rhombohedral USn (No. 166), +0.8% uniaxial strain along [0001] by MACE-MPA-0 (machine-learned potential) → elastic strain energy 1.039 meV atom⁻¹, applied uniaxial stress (σ > 0 for tension) 1.738 GPa
Pb5SnSe6 (P-3m1), +1% biaxial strain in the (11-20) plane by DFT (PBEsol) → elastic strain energy 1.650 meV atom⁻¹, ⟨σ∥⟩ (tension positive) 0.963 GPa
tetragonal Sb3S3O2 (No. 139), -3% biaxial strain in the (001) plane by r2SCAN+D3(BJ) → elastic strain energy 26.28 meV atom⁻¹, ⟨σ∥⟩ (tension positive) -7.632 GPa
Cd2Sn2PSb3 (C2), +2.4% biaxial strain in the (001) plane by r2SCAN meta-GGA → elastic strain energy 8.041 meV atom⁻¹, ⟨σ∥⟩ (tension positive) 1.692 GPa
NbP2 (C2/m), +3% biaxial strain in the (001) plane, other dimensions held by DFT (PBEsol) → elastic strain energy 32.37 meV atom⁻¹, ⟨σ∥⟩ (tension positive) 10.23 GPa
CuF3 (C2/m), +4.5% shear strain between [010] and [001] by MACE-MPA-0+D3(BJ) (machine-learned potential) → elastic strain energy 0.779 meV atom⁻¹, shear stress 0.407 GPa
CsNaBr2 (P4/nmm), +1.5% biaxial strain in the (001) plane by r2SCAN meta-GGA → elastic strain energy 1.818 meV atom⁻¹, ⟨σ∥⟩ (tension positive) 0.521 GPa
51R-silicon carbide (No. 160), +3.6% uniaxial strain along [0001], other dimensions held by MACE-MPA-0+D3(BJ) (machine-learned potential) → elastic strain energy 22.17 meV atom⁻¹, applied uniaxial stress (σ > 0 for tension) 18.40 GPa